crystal & case & theory & remark & ΔE$_{B}$(In 1s, initial state) with respect to the pristine-film In average [eV] & ΔE$_{B}$(In 1s, initial state) with respect to the same site in the defect-free cell [eV] \\
\hline
amorphous In-Ga-Zn oxide (In:Ga:Zn = 3:2:1) & In atom (bonded to 6 O; to 5 O without the defect; 3.76 Å from the defect) at interstitial H (charge -1; as a hydroxyl; nearest metals Ga at 2.4 Å, In at 2.8 Å, Zn at 2.9 Å, Zn at 3.0 Å and Ga at 3.6 Å) & r²SCAN & not checked against measurements; a learned potential made the glass; it may ionize in a larger cell; metals trap two of the electrons, and in HSE06 such forms are almost never as stable as charge +1; includes a lasting rearrangement of the glass; without the cell's charged background, about 0.2 eV higher per unit of positive charge; with the core hole its sign may differ & -0.30 & -0.07 \\
indium zinc oxide (amorphous, 1 In per 3 Zn) & In atom (bonded to 5 O; 3.26 Å from the defect) at an O vacancy (charge +2; the missing O was bonded to 1 In and 3 Zn; nearest metals Zn at 2.1 Å, Zn at 2.1 Å, In at 2.5 Å, Zn at 2.8 Å and In at 3.3 Å) & r²SCAN & not checked against measurements; a learned potential made the glass; without the cell's charged background, about 0.2 eV higher per unit of positive charge; with the core hole its sign may differ & 0.14 & 0.05 \\
indium gallium oxide (amorphous, 2 In per 1 Ga) & In atom (bonded to 7 O; to 6 O without the defect; 2.86 Å from the defect) at interstitial H (charge -1; as a hydroxyl; nearest metals Ga at 2.4 Å, In at 2.5 Å, In at 2.7 Å, In at 2.7 Å and In at 2.8 Å) & r²SCAN & not checked against measurements; a learned potential made the glass; metals trap two of the electrons, and in HSE06 such forms are almost never as stable as charge +1; without the cell's charged background, about 0.2 eV higher per unit of positive charge; with the core hole its sign may differ & -0.37 & 0.09 \\
amorphous In-Zn oxide (In:Zn = 2:1) & In atom (bonded to 5 O; 2.71 Å from the defect) at interstitial H (charge -1; as a hydroxyl; nearest metals Zn at 2.5 Å, Zn at 2.6 Å, In at 2.7 Å, In at 2.8 Å and In at 2.9 Å) & r²SCAN & not checked against measurements; a learned potential made the glass; metals trap two of the electrons, and in HSE06 such forms are almost never as stable as charge +1; includes a lasting rearrangement of the glass; without the cell's charged background, about 0.2 eV higher per unit of positive charge; with the core hole its sign may differ & 0.12 & 0.05 \\